Calculated properties

HfBC (P-6m2) | DFT (PBEsol) (remark: doubtful: the cell and its end members may not have kept one structure) | HfB₂–HfC₂ mixing energy (P6/mmm endmembers as reference) 107.9 meV per atom
orthorhombic Hf₂BC₃ (#44) | RPA@r²SCAN (remark: doubtful: the cell and its end members may not have kept one structure) | HfB₂–HfC₂ mixing energy (P6/mmm endmembers as reference) 68.25 meV per atom